MgCdZn2O4 in #25
functional: PET-OMAD-S+D3(BJ) (machine-learned potential)
lowest q = 0 optical phonon frequency ν_opt (minus sign if imaginary): 68.16 cm-1
orientation-averaged phonon thermal conductivity at 300 K: 12.97 W/m·K
orientation-averaged phonon thermal conductivity at 300 K for isotopically pure material: 13.59 W/m·K

NbW3 in #123
functional: r²SCAN
cell volume per atom: 16 Å^3/atom

TiPtPd2 in #123, cell parameters taken from HfPtPd2
functional: LDA
calculated energy band gap: 0.0 eV

Sc2HfIr2 in #164
functional: TM
cell volume per atom: 19 Å^3/atom

CsCl-type TiAl
functional: r²SCAN
mass density: 3.895 g/cc
average nearest-neighbor distance ⟨d_NN⟩: 2.747 Å
unit cell dimension a: 3.172 Å
shortest Al–X distance (X any atom): 2.747 Å
experiment: TiAl (P4/mmm): density 3.9 g/cm³

Zn2LaSi2 in #123, cell parameters taken from Mg2LaSi2
functional: r²SCAN
average nearest-neighbor distance ⟨d_NN⟩: 2.726 Å
mean Zn-site bond distance (CN = 8): 2.901 Å

In5As4Sb in #160
functional: GFN1-xTB (tight binding)
remark: without LO-TO splitting
ω_max(Γ): 233 cm-1

YScIn2N4 in #166, pressure: 15 GPa
functional: GW (G₀W₀@r2SCAN)
calculated energy band gap: 2.9 eV

La2NiZn in Amm2
functional: r2SCAN+rVV10
E_form: -0.2 eV/atom

In4AlPSb4 in #160
functional: PET-MAD-S 1.6 (machine-learned potential)
second-order elastic constant C44: 20.18 GPa
Poisson's ratio ν_H in the Hill approximation: 0.293
estimated Vickers hardness (empirical correlation): 3.447 GPa
polycrystalline P-wave velocity: 3.861 km/s
transverse elastic wave velocity in the polycrystal: 2.089 km/s
Debye temperature derived from elastic moduli: 218.9 K

CaY2SnO in #123
functional: r²SCAN
mass density: 5.397 g/cc
average nearest-neighbor distance ⟨d_NN⟩: 2.580 Å
unit cell dimension a: 4.762 Å
unit-cell parameter c: 4.784 Å
mean O-site bond distance (CN = 6): 2.385 Å

Al4AsSb3 in #38, pressure: 2 GPa
functional: PET-OMat-S (machine-learned potential)
orientation-averaged phonon thermal conductivity at 300 K: 28.09 W/m·K
orientation-averaged phonon thermal conductivity at 300 K for isotopically pure material: 28.60 W/m·K